When tetragonal Au2 Ga1 La1 Ti1 (space group I-4m2, no. 119) is calculated with vdW-DF-cx, the calculated band gap E_g is 0.0 eV.

We ran r2SCAN+D3(BJ) on hexagonal Ag1 As1 La1 (space group P63/mmc, no. 194) and found that its E_form is -0.9 eV/atom.

We ran PET-OMat-S (machine-learned potential) on rhombohedral ordered RuGe0.25Si0.75 (space group R3, no. 146) and found that its E_form is -0.5 eV/atom.

We ran HSE06 on rhombohedral Ag3 Au1 Se1 Te1 (space group R3, no. 146) and found that its min. optical phonon freq. at Γ (imag. as negative) is 42.90 cm^-1.

We ran r2SCAN on rhombohedral Nb3 Pt2 V3 (space group R32, no. 155) (remark: doubtful: the average over energy may be far from the value at the Fermi level itself, and can even change the other way) and found that its mean density of states in a window of roughly ±0.2 eV centred on E_F is 1.397 states/eV per atom.

When orthorhombic In5 O2 P3 S1 (space group Pmm2, no. 25) is calculated with r2SCAN, the E_form is -0.7 eV/atom.

We ran r2SCAN on rhombohedral Al1 As4 B1 In2 (space group R3m, no. 160) and found that its mean density of states in a window of roughly ±0.2 eV centred on E_F is 0.035 states/eV per atom.

We ran PBEsol on WRu2Zn (space group Fm-3m) (at 10 GPa) and found that its calculated band gap E_g is 0.0 eV.

When ScCo2Cd (space group C2/m) is calculated with r2SCAN+rVV10, the total magnetic moment per atom is 0.4 μ_B/atom.

We ran rSCAN on tetragonal Au4 Hf1 Mn1 (space group P4/mmm, no. 123) (external pressure of 16 GPa) and found that its calculated band gap E_g is 0.0 eV.

When tetragonal Al1 B2 N2 P1 (space group I-4m2, no. 119) is calculated with HLE16, the harmonic mean of the directional hole effective masses is 0.452 m_0.

When trigonal In2 La3 Si1 (space group P-3m1, no. 164) is calculated with PBEsol, the E_form is -0.5 eV/atom.

We ran MS1 on Sc3TiN4 (space group Cmmm) and found that its volume is 11 Å^3/atom.

We ran HSE06 on KNa2POS3 (space group Cm) and found that its calculated E_g (direct) is 4.407 eV, its harmonic mean of the directional hole effective masses is 1.258 m_0, its VRH shear modulus G is 11.70 GPa, its polycrystalline Young's modulus (Hill) is 30.24 GPa, its Poisson's ratio (Hill) is 0.292 and its aggregate compressional wave velocity V_P is 4.340 km/s.

We ran LDA on tetragonal caesium lead bromide (CsPbBr3) (space group I4/mcm, no. 140) ((110) biaxial strain, ε = +1.6%) (remark: doubtful) and found that its mean clamped-ion dielectric constant is 4.507 and its isotropically averaged refractive index n(λ → ∞) is 2.123.

We ran PBEsol on rhombohedral As1 Cu1 Na5 Sb1 (space group R3m, no. 160) and found that its effective mass of electrons is 0.14 m_0.

When orthorhombic Ir5 Ta1 (space group Cmmm, no. 65) ((001) biaxial strain, ε = +1.5%) is calculated with r2SCAN (remark: without LO-TO splitting), the ω_max(Γ) is 198 cm^-1.

When monoclinic Ba2 Ca1 Nb1 S6 (space group C2/m, no. 12) is calculated with PBEsol, the volume is 25 Å^3/atom.

When cubic Co1 Ga1 Pt1 Zn1 (space group F-43m, no. 216) is calculated with PBEsol (remark: not the ground state), the volume is 13 Å^3/atom.

We ran HSE06 on cubic Pt3 Rh1 (space group Pm-3m, no. 221) (lattice fixed to that of Mn3Rh) and found that its calculated band gap E_g is 0.0 eV.

We ran PET-OMAD-S+D3(BJ) (machine-learned potential) on tetragonal Be1 Cd2 Se4 Zn1 (space group P-42m, no. 111) and found that its E_form is -0.5 eV/atom.

We ran HSE06 on orthorhombic ordered Sc0.25In0.5Al0.25N (space group Cmmm, no. 65) (uniaxially strained by -1% along [001]) and found that its calculated band gap E_g is 2.2 eV.

We ran PBEsol on rhombohedral Ba2 Si6 Sr1 (space group R-3, no. 148) and found that its mean density of states in a window of roughly ±0.4 eV centred on E_F is 0.315 states/eV per atom, its highest Γ-point phonon frequency of the simulation cell is 415.9 cm^-1 and its excess enthalpy over a mechanical mixture of P-3m1 BaSi2 and P-3m1 SrSi2 is 4.689 meV per atom.

We ran OFR2 on orthorhombic As1 Bi1 Sb2 Y4 (space group Cmmm, no. 65) ((001) biaxial strain, ε = -3.6%) and found that its volume is 27 Å^3/atom.

When tetragonal As1 Lu2 O2 Sb1 Zn2 (space group P4mm, no. 99) is calculated with r2SCAN+rVV10, the volume is 17 Å^3/atom.

We ran HSE06 on TaAu5 (space group C2/m) and found that its mean density of states in a window of roughly ±0.2 eV centred on E_F is 0.261 states/eV per atom.

When LaAuO2 (space group R-3m) (+1% biaxial strain in the (0001) plane) is calculated with MACE-MPA-0 (machine-learned potential) (remark: without LO-TO splitting), the ω_max(Γ) is 587 cm^-1.

When hexagonal Ge1 Ni6 Si2 (space group P-6, no. 174) (lattice fixed to that of Pd6GeSi2) is calculated with r2SCAN, the mean nearest-neighbor separation is 2.417 Å and the mean first-shell distance at the Ni site is 2.683 Å.

When tetragonal ordered TaCuSiAs0.5P0.5 (space group P4mm, no. 99) (lattice fixed to that of Zr2Cu2Si2AsP) is calculated with PBEsol, the ρ(300 K) is 37 uOhm cm.

We ran LDA+U on tetragonal O8 P1 Sc2 V1 (space group I-4m2, no. 119) and found that its harmonic mean of the directional hole effective masses is 3.978 m_0.

We ran HISS on rhombohedral Ga3 N7 Sc4 (space group R3m, no. 160) and found that its calculated band gap E_g is 2.3 eV.

We ran HISS+SOC on orthorhombic Au2 Cu1 Nb3 Zn6 (space group Cmmm, no. 65) (uniaxially strained by -2.4% along [010]) and found that its volume is 15 Å^3/atom.